According to r²SCAN, the (213̄4) surface plane of In₃O₆Sn [No. 148] has a work function of 4.2 eV.

At the r²SCAN+rVV10 level, the (110) surface plane of chalcopyrite copper aluminum ditelluride shows a surface energy of 0.5 J/m2.

According to Meep, on r²SCAN+U with the gap of HSE06, BiScCr2O8 [F222] has a wire-grid extinction ratio at 365 nm of 3.2 dB and a wire-grid transmittance at 365 nm of 89 %.

According to r²SCAN+rVV10, from the optical spectrum, Bi₅S₇ [No. 12] has a plasma energy of the free electrons of 2.58 eV.

According to r²SCAN, BeGeP2 [I-42d] has a static dielectric constant of 11.

According to r²SCAN+rVV10, HgIn2Te2 [R-3m] has a volume of 37 Å³/atom.

At the r²SCAN level, the (0001) surface plane of AlB2-type titanium diboride shows a surface energy of 4.4 J/m2.

At the r²SCAN level, the (101̄4) surface plane of As₃Pd₅Sr₄ [No. 187] shows a surface energy of 0.8 J/m2.

At the Boltzmann equation in r²SCAN+rVV10 level, CdHgSeTe [No. 160] shows a share of the lattice thermal conductivity that is tunnelling between modes at 300 K by the Boltzmann equation in r2SCAN of 8.68 % and a mean width of the phonons, as a share of their frequency, at 300 K by the Boltzmann equation in r2SCAN of 7.43 %.

According to HSE, InSe2 [P21/c] has a calculated least direct gap of 1.22 eV.

At the r²SCAN level, CdMg₂Se₃ [No. 9] shows a lattice thermal conductivity in its best direction at 300 K by the Boltzmann equation in r2SCAN of 6.39 W/(m K).

According to r²SCAN, O₄SnZr [No. 65] has a lattice thermal conductivity along a at 300 K by the Boltzmann equation in r2SCAN of 24.22 W/(m K), a lattice thermal conductivity along b at 300 K by the Boltzmann equation in r2SCAN of 25.86 W/(m K), a lattice thermal conductivity along c at 300 K by the Boltzmann equation in r2SCAN of 39.16 W/(m K), a free path beyond which half of the heat is carried at 300 K by the Boltzmann equation in r2SCAN of 63.0 nm, a mean lattice thermal conductivity with one isotope of each element at 300 K by the Boltzmann equation in r2SCAN of 30.60 W/(m K) and a share of the heat-carrying phonons' scattering that is by four-phonon collisions at 300 K by the Boltzmann equation in r2SCAN of 4.0 %.

According to TASK, Al₂BeN₄Si [No. 7] has a calculated excess of the least direct gap over the band gap in TASK of 0.13 eV.

According to perturbation theory (r²SCAN), LaGaOSe2 [Pca21] has an electronic permittivity, as AMSET was given it of 6.3.

At the HSE level, MoO₆V₃ [No. 155] shows a calculated band gap of 1.6 eV.

According to r²SCAN+U, Reuss's bound at 300 K, MoO₃Y [No. 62] has a Reuss bulk modulus at 300 K by r2SCAN+U of 174.9 GPa.